YGaN2 (space group C2/m) / DFT-HSE06 / calculated direct band gap: 2.793 eV
SnC2N2Se2 (space group P-1, no. 2), external pressure of 2 GPa / r2SCAN+rVV10 / volume: 19.1 Å³ per atom
Ba-Rh-Pd-Sn compound Ba2RhPdSn4 (space group Amm2, no. 38), external pressure of 6 GPa / DFT-r2SCAN / volume: 24.9 Å³ per atom
Mn5Si2Al (space group I4/mmm, no. 139) / DFT-HSE06 (remark: doubtful: it relaxed to a cell whose proportions differ from the given one's by over 8%) / calculated electronic band gap: 0.00 eV
Ni7Al (space group I4/mmm) / SevenNet-l3i5 (machine-learned potential) / arithmetic mean of the Voigt and Reuss shear moduli: 73.44 GPa / Young's modulus (Voigt–Reuss–Hill average): 195.7 GPa / elastic stiffness constant C11: 247.0 GPa / elastic stiffness constant C12: 161.5 GPa / elastic stiffness constant C13: 170.7 GPa / elastic stiffness constant C33: 250.2 GPa
ordered In0.2Ga0.8N (space group Cm, no. 8) / DFT-PBEsol / electron band mass: 0.12 m0
YBrClI (space group P-1, no. 2) / rVV10 / calculated electronic band gap: 2.42 eV
Fe-Co-Pd-Ni compound Fe5CoPd2Ni2 (space group P4/mmm, no. 123), +2% equibiaxial strain in (001) / DFT-PBEsol / magnetization M: 1.76 μ_B/atom
brannerite-type ZnV2O6, -2% [001] uniaxial strain / vdW-DF-cx (remark: doubtful) / electron band mass: 1.56 m0
Mn-Co-Ga compound Mn5Co6Ga (space group Cmmm, no. 65) / SOGGA / density of states within about 0.4 eV of the Fermi energy: 0.738 states/eV per atom / spin polarization ratio near the Fermi energy: 73.83 % / largest atomic spin magnetic moment: 2.772 Bohr magnetons
TiIr2 (space group Pnma) / DFT-PBEsol / density of states within about 0.4 eV of the Fermi energy: 0.641 states/eV per atom / arithmetic mean of the Voigt and Reuss shear moduli: 153.2 GPa / Young's modulus (Voigt–Reuss–Hill average): 390.6 GPa / energy relative to the Cmmm phase: 46.60 meV per atom / Voigt-Reuss-Hill Poisson ratio ν_VRH: 0.275 / polycrystalline longitudinal elastic wave velocity v_l: 5.434 km s⁻¹
cesium zinc silicide (Cs2ZnSi) (space group Cmcm, no. 63) / DFT-r2SCAN / volume: 38.1 Å³ per atom